Within r²SCAN, Pt3Zr (#194) (remark: doubtful) is found to have a density of states within about 0.2 eV of the Fermi level of 0.203 states/eV per atom.